| formula | case | method | remark | result |
|---|---|---|---|---|
| oxygen vacancy near the HfSiO4/Si(001) interface | 2.9 Å into the amorphous HfSiO4 from interface 2, the lower (001) face of Si against HfSiO4, at a site bonded to 3 Hf | HSE06 | one site in one model; one charge is only metastable; includes a wider rearrangement of the stack; the carrier is trapped on other atoms nearby; not converged with the cell's size; this method missed its lab check | E(+1/0) − E_V, with E_V of Si -0.15 eV; energy from the +1/0 defect level up to the conduction band minimum of silicon 1.28 eV; (+1/0) charge transition level above the a-HfSiO4 VBM 3.11 eV; (+1/0) charge transition level below the CBM of amorphous HfSiO4 2.79 eV |
| interstitial O near the interface of SiO2 on Si(110) | 5.7 Å into the amorphous SiO2 from interface 2, bonded to 1 H + 1 O at charge 0, bonded to 1 H + 1 Si at charge -2 | HISS | one site in one model; a metastable level in HSE06; the defect moves or rebonds away from this site; the same calculation in HSE06 missed its lab check | E(0/-1) − E_V, with E_V of Si 1.29 eV |
| a Si vacancy near the interface of Hf0.5Zr0.5O2/SiO2 on Si(001) | 7.2 Å into the Si from interface 1, the upper (001) face of Si against SiO2, at a site bonded to 4 Si | HSE06 | one site in one model; the defect moves or rebonds away from this site; this method missed its lab check | E(-1/-2) − E_V, with E_V of Si 0.94 eV; energy from the -1/-2 defect level up to the conduction band minimum of silicon 0.18 eV; (-1/-2) charge transition level above the a-SiO2 VBM 4.92 eV; (-1/-2) charge transition level below the CBM of amorphous SiO2 2.55 eV; (-1/-2) charge transition level above the a-Hf0.5Zr0.5O2 VBM 4.06 eV; (-1/-2) charge transition level below the CBM of amorphous Hf0.5Zr0.5O2 1.25 eV |
| a Si vacancy with added H near the interface of Si2N2O on Si(001) | 3.5 Å into the Si from interface 1 | r2SCAN | one site in one model; one charge is only metastable; a broken-symmetry spin state; the same calculation in HSE06 missed its lab check | E(+1/0) − E_V, with E_V of Si -0.11 eV |